Computed values

1. Sc6Ni2Ru (Immm): the RPA on a reaction (on r2SCAN's orbitals) RPA energy released on H2 uptake 2.08 eV per molecule
2. Sc-Ni-Ga compound Sc3Ni3Ga (Cmcm): the RPA on a reaction (on r2SCAN's orbitals) RPA energy released on H2 uptake 1.91 eV per molecule
3. Zr-Ir compound Zr4Ir (I4/m): the RPA on a reaction (on r2SCAN's orbitals) RPA energy released on H2 uptake 1.90 eV per molecule
4. ω-Zr (P6/mmm): the RPA on a reaction (on r2SCAN's orbitals) RPA energy released on H2 uptake 1.74 eV per molecule
5. Zr5Mn (Cmmm): the RPA on a reaction (on r2SCAN's orbitals, with some energies from r2SCAN) (remark: with the correction of another form of a product) RPA energy released on H2 uptake 1.91 eV per molecule
6. Sc4Ni3Si (Pmm2): the RPA on a reaction (on r2SCAN's orbitals) RPA energy released on H2 uptake 1.97 eV per molecule
7. zirconium nickel arsenide Zr2NiAs (P2_1/m): the RPA on a reaction (on r2SCAN's orbitals) RPA energy released on H2 uptake 0.98 eV per molecule